Calculations on a (001)-oriented surface of tetragonal Cd$_{4}$AgO$_{4}$ [I4/m] with DFT-PBEsol yield an E$_{surf}$ of 0.33 J m⁻².
Calculations on monoclinic Ti$_{5}$MgN$_{6}$ [C2/m] with DFT-r2SCAN yield a middle principal plasma frequency normalised by the highest of 0.84, a fraction of incident solar radiation absorbed by a flat surface of 38 %, a luminous transmittance in daylight (200 nm film) of 0.00 %, a plasmonic figure of merit −ε′/ε″ at 555 nm of 0.28, a spectral reflectance at 555 nm of 30 % and a reflectance difference between polarizations at 555 nm of 6 points.
With anisotropic Eliashberg theory in r2SCAN, we obtain for Ti2Mo2C3 [R-3m] a T$_{c}$ (anisotropic Eliashberg, r2SCAN) of 7.1 K.
With r2SCAN+rVV10, we obtain for rhombohedral HoNaTe$_{2}$ [R$\bar{3}$m] (remark: 4f moments left out) a net spin moment of 0.00 μB/atom.